Relaxed structures from a DFT study of these cases:
- an N vacancy with added H and F near the interface of Al2O3 on GaN(0001)
- an N vacancy near the interface of Al2O3 on GaN(0001)

They can include metastable forms and reference structures, such as a clean host or a free molecule. Learned potentials proposed many of the starting structures, and made any amorphous part.

A periodic cell (Al52FGa75H5N74O79, charge +2, net moment 1 μB), relaxed in r2SCAN:
286
Lattice="11.4785 0 0 -0.4415 11.47 0 -0.3313 -0.3754 23.6772" pbc="T T T"
N 7.852 5.489 0.034
N 0.791 10.079 0.036
N 8.731 2.448 0.107
N 2.521 3.999 0.086
N 10.946 4.778 0.129
N 6.533 0.162 0.233
N 0.331 1.677 0.186
N 4.743 6.258 0.167
N 6.955 8.545 0.152
N 3.899 9.354 0.199
N 1.678 7.053 0.253
N 10.038 7.826 0.294
N 9.152 10.879 0.292
Ga 5.156 1.476 0.67
Ga 2.151 2.184 0.697
Ga 7.349 3.729 0.67
Ga 4.311 4.46 0.748
Ga 2.539 10.619 0.746
Ga 8.294 0.723 0.85
Ga 10.467 2.996 0.762
Ga 1.217 5.235 0.802
Ga 9.565 5.997 0.8
Ga 6.55 6.741 0.772
Ga 3.474 7.561 0.82
Ga 0.336 8.348 0.832
Ga 5.665 9.819 0.831
Ga 10.963 11.328 0.798
Ga 8.676 9.075 0.886
N 5.179 1.432 2.662
N 2.105 2.186 2.667
N 10.493 2.956 2.714
N 7.388 3.719 2.672
N 4.305 4.48 2.71
N 1.219 5.25 2.746
N 9.599 6.006 2.75
N 6.522 6.777 2.733
N 2.534 10.61 2.711
N 10.948 11.362 2.741
N 8.28 0.68 2.779
N 3.43 7.55 2.758
N 0.346 8.319 2.769
N 8.714 9.08 2.81
N 5.642 9.843 2.768
Ga 3.426 0.924 3.334
Ga 0.346 1.685 3.348
Ga 5.635 3.204 3.326
Ga 2.547 3.958 3.338
Ga 6.5 0.175 3.361
Ga 8.717 2.473 3.36
Ga 10.924 4.734 3.364
Ga 7.83 5.487 3.356
Ga 4.757 6.261 3.351
Ga 1.665 7.032 3.381
Ga 10.049 7.792 3.38
Ga 6.95 8.556 3.403
Ga 3.861 9.345 3.365
Ga 0.789 10.101 3.396
Ga 9.172 10.872 3.392
N 6.508 0.167 5.317
N 3.417 0.917 5.301
N 0.338 1.675 5.312
N 8.726 2.455 5.322
N 5.635 3.21 5.295
N 2.543 3.956 5.299
N 10.915 4.727 5.321
N 7.835 5.503 5.316
N 4.752 6.275 5.314
N 1.654 7.021 5.34
N 10.051 7.793 5.338
N 3.856 9.339 5.326
N 0.776 10.088 5.348
N 9.178 10.864 5.347
N 6.96 8.571 5.353
Ga 8.281 0.666 5.944
Ga 5.178 1.434 5.936
Ga 7.397 3.723 5.943
Ga 4.309 4.484 5.912
Ga 1.207 5.216 5.91
Ga 6.521 6.782 5.947
Ga 3.424 7.549 5.929
Ga 5.627 9.853 5.942
Ga 2.095 2.18 5.952
Ga 10.494 2.94 5.958
Ga 9.597 6.011 5.95
Ga 0.331 8.304 5.961
Ga 8.738 9.077 5.971
Ga 2.536 10.613 5.964
Ga 10.941 11.37 5.982
N 8.288 0.652 7.903
N 5.166 1.439 7.895
N 2.087 2.176 7.925
N 10.499 2.921 7.929
N 7.401 3.728 7.906
N 4.305 4.503 7.873
N 1.184 5.171 7.875
N 9.593 6.015 7.914
N 6.526 6.804 7.907
N 3.406 7.551 7.91
N 0.341 8.282 7.94
N 8.76 9.073 7.937
N 5.619 9.862 7.898
N 2.521 10.611 7.928
N -0.078 -0.118 7.951
Ga 1.64 6.952 8.445
Ga 6.51 0.184 8.516
Ga 8.72 2.433 8.524
Ga 5.624 3.224 8.491
Ga 2.563 3.951 8.502
Ga 10.873 4.719 8.531
Ga 7.832 5.516 8.546
Ga 4.756 6.289 8.481
Ga 6.967 8.609 8.507
Ga 3.853 9.351 8.513
Ga 3.411 0.92 8.56
Ga 0.34 1.654 8.606
Ga 10.063 7.773 8.587
Ga 0.781 10.055 8.595
Ga 9.187 10.869 8.564
N 5.611 3.26 10.442
N 4.778 6.33 10.432
N 6.504 0.256 10.465
N 3.391 0.946 10.534
N 8.724 2.453 10.47
N 2.593 3.988 10.483
N 10.832 4.737 10.517
N 7.809 5.53 10.523
N 6.969 8.678 10.455
N 3.862 9.425 10.47
N 9.213 10.891 10.522
N 0.343 1.649 10.626
N 10.074 7.755 10.567
N 0.79 10.024 10.579
Ga 1.169 5.167 10.922
Ga 7.383 3.716 11.048
Ga 5.166 1.504 11.084
Ga 10.451 2.921 11.131
Ga 4.359 4.563 11.066
Ga 6.55 6.873 11.079
Ga 8.741 9.13 11.098
Ga 5.652 9.974 11.082
Ga 8.281 0.678 11.17
Ga 2.11 2.225 11.21
Ga 3.718 7.703 11.158
Ga 2.521 10.636 11.188
Ga -0.089 -0.159 11.29
Ga 9.526 6.013 11.285
F 1.813 7.274 11.311
Ga 0.161 8.434 11.436
H 8.29 0.607 12.704
O 1.042 5.074 12.768
O 6.615 7.438 12.842
O 7.289 3.341 12.87
O 4.757 4.73 12.92
O 3.963 7.585 12.95
O 9.077 8.99 12.927
O 5.29 10.108 12.908
O 4.945 1.67 12.97
O 1.861 2.521 13.057
O 10.378 3.006 13.064
O 9.037 6.14 13.135
O -0.245 10.692 13.081
O 2.55 10.875 13.06
O 0.174 7.895 13.25
Al 4.625 -0.073 13.743
Al 8.174 7.689 13.691
Al 5.61 3.235 13.754
Al 0.468 3.639 13.774
Al 5.377 8.472 13.804
Al 8.712 2.89 13.882
Al 4.088 6.083 13.921
Al 0.83 6.385 13.932
Al 10.542 9.224 14.13
Al 1.137 11.159 14.287
Al 2.754 2.46 14.613
O 8.666 1.322 14.75
O 2.452 6.214 14.707
H 3.252 9.037 14.651
O -0.295 5.223 14.798
Al 9.328 5.734 14.925
O 6.934 8.695 14.88
O 4.131 3.551 14.983
O 4.081 9.42 14.984
O 5.608 0.371 15.118
O 3.129 0.782 15.125
O 5.098 6.901 15.077
O 9.607 7.646 15.1
O 0.439 0.803 15.17
O 6.654 2.947 15.232
O 8.961 4.015 15.168
O 0.754 9.653 15.236
O 9.45 10.261 15.243
Al 10.157 0.518 15.38
O 1.298 3.191 15.378
O 7.521 5.951 15.638
Al 7.071 1.164 15.654
Al 7.968 9.667 15.993
Al 6.512 7.333 16.149
Al 7.459 4.22 16.291
Al 4.545 0.847 16.537
Al 2.43 6.482 16.478
Al -0.153 5.056 16.618
O 7.31 11.128 16.633
Al 0.599 1.986 16.671
Al 4.36 3.953 16.726
O 0.746 6.508 16.818
O 2.582 8.214 16.811
Al 4.054 9.17 16.787
O 10.321 1.446 16.852
O 9.734 5.823 16.927
Al 0.967 9.1 16.898
Al 9.612 7.602 17.047
O 7.959 8.265 17.085
O 6.17 1.464 17.255
O 3.807 2.361 17.268
O 5.929 4.523 17.361
O 3.23 5.204 17.372
O 5.338 8.077 17.364
O 10.755 8.909 17.421
O -0.025 3.559 17.521
O 3.983 10.778 17.489
O 8.511 3.825 17.763
Al 7.165 0.403 18.149
O 1.522 1.375 18.092
Al 9.577 2.477 18.053
O 1.554 9.848 18.462
Al 9.054 5.359 18.698
O 8.51 1.228 18.81
Al 3.301 2.324 18.974
O 9.69 7.216 18.976
Al 5.076 7.675 19.089
Al 10.271 9.323 19.115
Al 1.539 -0.023 19.205
Al 5.89 4.635 19.206
O 2.13 3.682 19.323
O 8.679 10.132 19.343
O 5.911 10.804 19.282
O -0.625 11.028 19.3
Al 0.312 3.494 19.41
O 10.701 4.971 19.436
Al 2.922 5.32 19.375
O 4.639 6.007 19.394
O 1.665 6.643 19.425
O 3.742 8.822 19.377
Al 4.102 10.668 19.409
O 10.598 2.199 19.514
O 3.391 0.606 19.604
Al 9.88 0.515 19.703
O 4.8 3.268 19.656
O 7.532 5.208 19.698
Al 1.937 8.444 19.65
Al -0.206 6.67 19.82
O 6.508 8.094 19.939
Al 7.121 9.687 19.879
O 0.107 8.5 20.066
O 1.578 -0.289 21.133
O 6.725 2.08 21.331
O 0.54 3.651 21.311
O 3.039 5.138 21.293
O 3.967 10.611 21.331
O 9.331 0.626 21.426
O 3.394 2.288 21.546
O 5.797 4.77 21.513
O 2.038 8.642 21.462
Al 5.234 2.933 21.557
O 8.959 3.853 21.576
O 10.775 6.319 21.555
O 7.246 9.753 21.645
Al 3.152 0.458 21.688
Al 7.598 5.127 21.652
O 8.017 6.915 21.725
O 4.82 7.64 21.723
O 10.025 9.26 21.735
Al 0.471 9.588 21.771
Al 8.339 2.128 21.897
Al 2.233 3.648 21.881
Al 10.599 4.52 21.931
Al 6.629 8.065 21.896
Al 4.471 5.892 21.987
Al 3.655 8.995 22.031
Al 9.622 7.525 22.148
Al 8.766 10.475 22.154
H -0.024 1.276 22.842
H 6.241 -0.244 22.889
H 1.343 6.702 22.91
N 5.255 2.857 23.643
N 3.087 0.503 23.651

A periodic cell (Al52FGa75H5N74O79, charge -2, net moment 1 μB), relaxed in r2SCAN:
286
Lattice="11.4785 0 0 -0.4415 11.47 0 -0.3313 -0.3754 23.6772" pbc="T T T"
N 2.527 3.975 0.032
N 7.857 5.473 0.042
N 0.813 10.063 0.044
N 8.741 2.447 0.124
N 10.944 4.771 0.14
N 6.966 8.539 0.087
N 6.543 0.153 0.197
N 0.334 1.667 0.172
N 4.75 6.247 0.162
N 1.684 7.039 0.239
N 3.914 9.341 0.168
N 9.132 10.865 0.175
N 10.034 7.805 0.307
Ga 5.162 1.457 0.656
Ga 2.163 2.171 0.664
Ga 7.353 3.719 0.677
Ga 4.302 4.444 0.719
Ga 6.562 6.75 0.738
Ga 2.553 10.601 0.735
Ga 10.939 11.307 0.736
Ga 8.313 0.7 0.804
Ga 10.479 2.991 0.767
Ga 1.234 5.211 0.772
Ga 9.569 5.986 0.81
Ga 3.481 7.553 0.797
Ga 0.337 8.333 0.819
Ga 8.674 9.083 0.837
Ga 5.687 9.804 0.781
N 5.19 1.431 2.647
N 2.115 2.189 2.646
N 8.298 0.681 2.743
N 10.508 2.962 2.717
N 7.398 3.72 2.673
N 4.308 4.473 2.686
N 1.233 5.249 2.722
N 6.543 6.78 2.704
N 3.443 7.551 2.734
N 5.662 9.846 2.725
N 2.543 10.613 2.694
N 10.951 11.36 2.697
N 9.615 6.003 2.757
N 0.359 8.316 2.753
N 8.73 9.086 2.774
Ga 6.519 0.177 3.336
Ga 3.433 0.928 3.322
Ga 0.358 1.679 3.335
Ga 5.641 3.207 3.318
Ga 2.552 3.963 3.341
Ga 4.776 6.256 3.319
Ga 3.881 9.353 3.33
Ga 8.73 2.473 3.353
Ga 10.949 4.74 3.38
Ga 7.844 5.491 3.354
Ga 1.677 7.03 3.372
Ga 10.063 7.797 3.375
Ga 6.969 8.561 3.377
Ga 0.793 10.1 3.378
Ga 9.185 10.874 3.372
N 6.529 0.189 5.285
N 3.423 0.939 5.282
N 0.351 1.687 5.299
N 8.743 2.473 5.311
N 5.647 3.226 5.28
N 2.546 3.98 5.299
N 10.948 4.748 5.333
N 7.861 5.512 5.305
N 4.785 6.272 5.265
N 1.68 7.036 5.315
N 10.081 7.802 5.329
N 6.985 8.584 5.32
N 3.88 9.37 5.269
N 0.784 10.094 5.327
N 9.195 10.879 5.319
Ga 8.303 0.681 5.938
Ga 5.188 1.45 5.923
Ga 4.316 4.5 5.916
Ga 6.543 6.791 5.932
Ga 3.467 7.568 5.88
Ga 5.646 9.871 5.912
Ga 2.547 10.624 5.942
Ga -0.08 -0.09 5.983
Ga 2.104 2.205 5.966
Ga 10.513 2.961 5.971
Ga 7.409 3.739 5.952
Ga 1.233 5.262 5.982
Ga 9.619 6.025 5.971
Ga 0.368 8.303 5.998
Ga 8.768 9.089 5.96
N 3.524 7.598 7.78
N 5.656 9.902 7.848
N -0.067 -0.094 7.937
N 8.313 0.68 7.883
N 5.169 1.466 7.866
N 2.09 2.215 7.928
N 10.511 2.958 7.931
N 7.405 3.754 7.908
N 4.305 4.524 7.864
N 1.215 5.265 7.94
N 9.609 6.035 7.924
N 6.574 6.821 7.873
N 8.802 9.098 7.905
N 2.532 10.631 7.888
N 0.39 8.284 7.956
Ga 6.526 0.22 8.492
Ga 8.728 2.46 8.541
Ga 5.618 3.247 8.509
Ga 4.804 6.312 8.466
Ga 7.003 8.637 8.468
Ga 3.89 9.381 8.475
Ga 3.412 0.933 8.553
Ga 0.339 1.676 8.625
Ga 2.556 4.001 8.561
Ga 10.901 4.759 8.584
Ga 7.85 5.543 8.584
Ga 1.799 7.049 8.631
Ga 10.098 7.794 8.618
Ga 0.794 10.07 8.612
Ga 9.202 10.886 8.581
N 6.487 0.272 10.411
N 5.577 3.274 10.442
N 4.772 6.366 10.408
N 6.995 8.729 10.377
N 3.858 9.388 10.438
N 3.377 0.924 10.499
N 8.676 2.455 10.476
N 2.559 3.989 10.535
N 9.203 10.914 10.53
N 0.307 1.667 10.625
N 10.752 4.715 10.551
N 7.765 5.571 10.559
Ga 3.185 7.549 10.627
N 10.05 7.785 10.577
N 0.763 10.068 10.568
Ga 1.094 5.154 11.047
Ga 5.618 9.957 10.982
Ga 5.141 1.493 11.088
Ga 7.341 3.74 11.066
Ga 4.339 4.613 11.102
Ga 6.483 6.972 11.075
Ga 8.752 9.141 11.129
Ga 8.238 0.674 11.174
Ga 2.103 2.199 11.187
Ga 10.397 2.92 11.157
Ga 2.522 10.596 11.19
Ga -0.087 -0.163 11.313
Ga 9.485 6.061 11.33
H 0.98 6.769 11.279
Ga 0.301 8.309 11.411
F 3.129 6.81 12.478
H 8.233 0.588 12.706
O 6.685 7.724 12.748
O 5.335 10.272 12.784
O 4.872 1.651 12.923
O 7.244 3.333 12.875
O 0.892 4.914 12.885
O 1.802 2.366 13.039
O 4.699 4.678 12.972
O 9.1 9.075 12.97
O 2.522 10.86 13.045
O 10.309 2.969 13.113
O -0.242 10.757 13.122
O 8.986 6.235 13.214
O 0.043 7.879 13.322
Al 5.533 3.15 13.775
Al 0.455 3.454 13.771
Al 8.152 7.819 13.762
Al 4.576 -0.187 13.859
Al 0.697 6.347 13.921
Al 5.569 8.881 13.853
Al 8.635 2.964 13.951
Al 3.884 5.989 13.954
Al 10.566 9.311 14.129
O 4.898 7.355 14.354
Al 1.161 11.087 14.351
Al 2.726 2.297 14.569
O 2.256 6.196 14.707
O 8.681 1.383 14.78
O 7.012 8.776 14.932
O 4.311 9.732 14.911
O 4.116 3.251 14.973
O -0.394 5.374 14.961
Al 9.27 5.83 15.01
O 5.587 0.613 15.085
O 3.084 0.65 15.165
O 0.466 0.786 15.24
O 6.682 2.99 15.238
O 8.877 4.128 15.209
O 1.313 3.146 15.338
O 9.359 7.695 15.302
O 0.688 9.579 15.263
O 9.468 10.311 15.301
Al 10.176 0.568 15.401
Al 7.082 1.228 15.677
O 7.279 5.973 15.739
O 4.384 5.645 15.777
Al 5.753 6.831 15.828
Al 7.985 9.691 16.065
Al 7.382 4.239 16.353
Al 2.591 6.393 16.445
Al 4.562 0.907 16.55
Al 4.086 9.25 16.544
O 7.757 -0.264 16.58
Al 0.64 2.073 16.695
Al 4.268 4.05 16.652
Al -0.137 5.265 16.728
O 2.722 8.17 16.707
O 10.346 1.603 16.828
Al 0.971 8.727 16.817
O 0.82 6.732 16.885
O 9.669 5.894 17.047
Al 9.433 7.675 17.247
O 5.268 7.952 17.175
O 6.187 1.484 17.32
O 3.825 2.4 17.293
O 5.889 4.4 17.46
O 10.757 8.827 17.466
O 4.024 10.775 17.475
O 0.155 3.721 17.554
O 2.929 5.041 17.587
O 8.04 8.77 17.591
O 8.498 3.824 17.794
Al 7.159 0.351 18.133
O 1.595 1.428 18.098
Al 9.486 2.443 18.075
O 1.535 9.729 18.419
O 8.53 1.132 18.814
Al 9.023 5.333 18.773
Al 5.049 7.593 18.93
Al 3.315 2.294 18.971
Al 1.672 -0.06 19.1
O 9.59 7.147 19.117
Al 10.482 9.492 19.063
O 6.045 10.564 19.139
O -0.072 -0.288 19.189
Al 5.847 4.568 19.237
Al 0.304 3.502 19.421
Al 2.852 5.284 19.404
O 4.589 5.952 19.379
O 3.768 8.754 19.389
Al 7.386 9.339 19.387
Al 4.213 10.574 19.354
O 10.561 2.241 19.485
O 10.676 4.957 19.519
O 1.598 6.614 19.513
O 3.45 0.539 19.572
O 2.136 3.572 19.583
Al 1.951 8.409 19.648
O 8.918 10.162 19.625
Al 9.939 0.533 19.737
O 4.804 3.192 19.737
O 7.499 5.12 19.751
O 6.508 7.899 19.8
Al -0.258 6.683 19.875
O 0.103 8.52 20.095
O 1.178 11.118 21.107
O 3.021 5.142 21.327
O 4.029 10.578 21.303
O 6.741 2.038 21.368
O 0.48 3.592 21.361
O 7.278 9.631 21.417
O 9.386 0.658 21.451
O 5.78 4.734 21.548
O 2.062 8.606 21.467
O 3.419 2.212 21.587
Al 5.237 2.884 21.574
O 8.951 3.833 21.603
O 10.789 6.315 21.612
Al 3.185 0.398 21.656
Al 7.581 5.093 21.661
O 8.022 6.868 21.72
O 4.843 7.607 21.708
Al 2.225 3.591 21.77
Al 6.637 8.042 21.753
O 10.088 9.217 21.831
Al 0.495 9.548 21.783
Al 8.359 2.11 21.919
Al 10.584 4.515 21.938
Al 4.469 5.876 21.978
Al 3.693 8.964 21.988
Al 8.736 10.405 21.969
Al 9.61 7.512 22.16
H -0.041 1.294 22.828
H 6.245 -0.249 22.851
H 1.351 6.687 22.896
N 3.101 0.471 23.64
N 5.265 2.839 23.652

A periodic cell (Al52FGa75H5N74O79, charge -4, net moment 1 μB), relaxed in r2SCAN:
286
Lattice="11.4785 0 0 -0.4415 11.47 0 -0.3313 -0.3754 23.6772" pbc="T T T"
N 2.526 3.976 0.021
N 7.857 5.475 0.029
N 0.813 10.065 0.03
N 8.74 2.449 0.113
N 10.944 4.775 0.134
N 6.966 8.54 0.075
N 6.543 0.156 0.185
N 0.333 1.671 0.158
N 4.751 6.248 0.153
N 1.685 7.041 0.227
N 3.916 9.342 0.161
N 9.13 10.866 0.166
N 10.034 7.809 0.294
Ga 5.162 1.46 0.653
Ga 2.163 2.171 0.661
Ga 7.352 3.723 0.677
Ga 4.301 4.446 0.718
Ga 6.561 6.752 0.738
Ga 2.553 10.603 0.732
Ga 10.939 11.311 0.731
Ga 8.312 0.703 0.802
Ga 10.479 2.993 0.764
Ga 1.235 5.214 0.771
Ga 9.567 5.991 0.808
Ga 3.482 7.555 0.796
Ga 0.338 8.336 0.814
Ga 8.674 9.084 0.835
Ga 5.688 9.807 0.78
N 5.191 1.442 2.638
N 2.115 2.198 2.636
N 8.297 0.689 2.736
N 10.505 2.97 2.709
N 7.396 3.731 2.667
N 4.308 4.483 2.678
N 1.232 5.256 2.715
N 9.612 6.013 2.749
N 6.542 6.789 2.699
N 3.444 7.559 2.727
N 0.358 8.324 2.743
N 5.665 9.854 2.719
N 2.545 10.621 2.686
N 10.95 11.369 2.687
N 8.729 9.092 2.767
Ga 6.518 0.186 3.337
Ga 3.435 0.939 3.32
Ga 0.358 1.689 3.332
Ga 5.639 3.218 3.323
Ga 2.553 3.971 3.342
Ga 4.775 6.265 3.325
Ga 3.882 9.36 3.332
Ga 8.728 2.482 3.355
Ga 10.947 4.749 3.379
Ga 7.843 5.502 3.362
Ga 1.677 7.038 3.373
Ga 10.064 7.806 3.378
Ga 6.969 8.567 3.383
Ga 0.793 10.109 3.374
Ga 9.184 10.881 3.371
N 6.529 0.202 5.283
N 3.428 0.956 5.276
N 0.352 1.703 5.291
N 8.74 2.485 5.309
N 5.647 3.245 5.283
N 2.551 3.993 5.295
N 10.942 4.761 5.326
N 7.859 5.529 5.311
N 4.784 6.287 5.267
N 1.68 7.046 5.308
N 10.083 7.815 5.325
N 6.988 8.593 5.324
N 3.884 9.38 5.265
N 0.788 10.109 5.317
N 9.193 10.888 5.314
Ga 8.304 0.693 5.941
Ga 5.191 1.468 5.928
Ga 4.315 4.521 5.934
Ga 3.462 7.58 5.892
Ga 5.65 9.882 5.918
Ga 2.553 10.64 5.936
Ga -0.081 -0.074 5.975
Ga 2.106 2.22 5.966
Ga 10.511 2.975 5.971
Ga 7.409 3.755 5.961
Ga 1.231 5.271 5.981
Ga 9.62 6.043 5.982
Ga 6.536 6.805 5.953
Ga 0.372 8.318 6.002
Ga 8.773 9.099 5.971
N 3.508 7.62 7.783
N 5.668 9.918 7.848
N -0.073 -0.067 7.919
N 8.314 0.695 7.884
N 5.177 1.495 7.87
N 2.092 2.231 7.927
N 10.503 2.971 7.927
N 7.406 3.778 7.916
N 4.303 4.556 7.882
N 1.205 5.262 7.922
N 9.611 6.061 7.935
N 6.557 6.84 7.895
N 0.4 8.313 7.943
N 8.814 9.109 7.915
N 2.545 10.657 7.871
Ga 6.527 0.237 8.494
Ga 3.419 0.951 8.548
Ga 8.723 2.477 8.543
Ga 5.617 3.281 8.523
Ga 4.771 6.36 8.52
Ga 7.015 8.654 8.481
Ga 3.892 9.394 8.477
Ga 0.339 1.695 8.621
Ga 2.552 4.021 8.567
Ga 10.898 4.771 8.584
Ga 7.85 5.571 8.597
Ga 10.135 7.817 8.649
Ga 0.802 10.105 8.594
Ga 9.208 10.901 8.582
Ga 1.789 7.045 8.668
N 6.498 0.299 10.414
N 7.031 8.746 10.393
N 3.887 9.456 10.413
N 3.4 0.968 10.493
N 8.663 2.465 10.479
N 5.578 3.319 10.458
N 2.56 3.999 10.543
N 10.727 4.702 10.547
N 4.714 6.442 10.455
N 0.784 10.181 10.516
N 9.21 10.93 10.534
N 0.306 1.698 10.626
N 7.774 5.606 10.574
N 10.159 7.816 10.608
Ga 3.01 7.684 10.771
Ga 1.077 5.125 11.049
Ga 5.638 9.976 10.969
Ga 5.154 1.528 11.082
Ga 10.383 2.925 11.148
Ga 7.348 3.772 11.077
Ga 4.327 4.671 11.125
Ga 6.461 6.996 11.07
Ga 8.821 9.136 11.129
Ga 8.245 0.682 11.175
Ga 2.11 2.212 11.171
Ga 2.538 10.637 11.167
Ga -0.074 -0.144 11.291
Ga 9.523 6.105 11.32
H 0.924 6.649 11.272
Ga 0.592 8.356 11.468
F 3.064 6.476 12.489
H 8.239 0.593 12.708
O 6.665 7.719 12.76
O 5.355 10.265 12.784
O 4.9 1.635 12.931
O 7.263 3.316 12.884
O 0.849 4.842 12.901
O 1.824 2.319 13.041
O 4.755 4.639 12.997
O 9.083 9.071 12.99
O 2.536 10.897 13.042
O 10.307 2.91 13.124
O -0.226 10.73 13.109
O 8.97 6.23 13.224
O 0.03 7.835 13.395
Al 4.6 -0.194 13.832
Al 5.554 3.136 13.775
Al 0.463 3.365 13.751
Al 8.139 7.803 13.757
Al 5.543 8.85 13.829
Al 0.695 6.294 13.918
Al 8.648 2.942 13.954
Al 3.873 5.905 13.984
Al 10.58 9.288 14.105
O 4.836 7.334 14.324
Al 1.167 11.084 14.337
Al 2.739 2.285 14.576
O 8.674 1.366 14.798
O 2.238 6.115 14.752
O 4.298 9.72 14.894
O 4.119 3.248 14.982
O -0.419 5.392 14.991
Al 9.258 5.822 15.005
O 6.961 8.713 14.962
O 5.579 0.593 15.091
O 3.073 0.65 15.201
O 0.45 0.78 15.215
O 8.871 4.114 15.213
O 6.675 2.969 15.253
O 1.314 3.122 15.335
O 9.31 7.683 15.332
O 0.698 9.594 15.275
O 9.461 10.285 15.297
Al 10.168 0.54 15.398
Al 7.073 1.208 15.68
O 7.262 5.951 15.737
O 4.407 5.639 15.799
Al 5.759 6.857 15.789
Al 7.978 9.648 16.054
Al 7.377 4.226 16.355
Al 4.544 0.89 16.545
Al 2.578 6.377 16.465
Al 4.074 9.239 16.526
O 7.304 11.169 16.57
Al 0.637 2.054 16.682
Al 4.281 4.04 16.66
Al -0.151 5.26 16.736
O 2.713 8.156 16.702
O 10.348 1.573 16.83
Al 0.964 8.722 16.814
O 0.813 6.721 16.933
O 9.653 5.882 17.068
Al 9.424 7.663 17.249
O 5.259 7.952 17.162
O 6.18 1.455 17.323
O 3.829 2.391 17.302
O 0.143 3.703 17.547
O 5.897 4.37 17.478
O 10.748 8.821 17.464
O 4.016 10.757 17.468
O 2.931 5.024 17.595
O 8.028 8.751 17.598
O 8.498 3.807 17.798
Al 7.162 0.324 18.122
O 1.587 1.412 18.089
Al 9.491 2.43 18.065
O 1.535 9.72 18.416
O 8.53 1.117 18.797
Al 9.024 5.323 18.773
Al 5.048 7.585 18.913
Al 3.322 2.287 18.978
Al 1.67 -0.07 19.095
O 9.594 7.15 19.127
Al 10.475 9.475 19.065
O 6.041 10.547 19.135
O -0.074 -0.305 19.192
Al 5.85 4.563 19.248
Al 4.21 10.562 19.342
Al 0.302 3.491 19.414
Al 2.857 5.27 19.407
O 4.591 5.946 19.372
O 3.767 8.743 19.379
Al 7.383 9.323 19.382
O 10.559 2.229 19.482
O 10.682 4.952 19.507
O 1.608 6.603 19.526
O 3.452 0.53 19.56
O 2.132 3.559 19.578
Al 1.954 8.4 19.645
O 8.911 10.156 19.605
Al 9.935 0.519 19.726
O 4.801 3.19 19.741
O 7.504 5.118 19.75
O 6.502 7.887 19.793
Al -0.251 6.675 19.869
O 0.109 8.51 20.089
O 1.182 11.113 21.094
O 3.029 5.127 21.319
O 4.03 10.571 21.289
O 9.377 0.651 21.437
O 6.744 2.041 21.352
O 0.478 3.589 21.352
O 7.282 9.621 21.402
O 5.783 4.736 21.532
O 2.066 8.606 21.459
O 3.414 2.204 21.573
Al 5.237 2.881 21.578
O 8.955 3.831 21.592
O 10.79 6.31 21.603
Al 3.186 0.392 21.654
Al 7.584 5.093 21.663
O 8.024 6.868 21.709
O 4.84 7.604 21.7
Al 2.223 3.583 21.77
Al 6.635 8.037 21.753
O 10.086 9.218 21.811
Al 0.498 9.547 21.778
Al 8.359 2.109 21.913
Al 10.586 4.513 21.94
Al 4.47 5.873 21.976
Al 3.695 8.961 21.987
Al 8.732 10.403 21.969
Al 9.612 7.511 22.15
H 6.244 -0.246 22.84
H -0.04 1.298 22.814
H 1.353 6.689 22.884
N 3.102 0.47 23.627
N 5.264 2.842 23.635
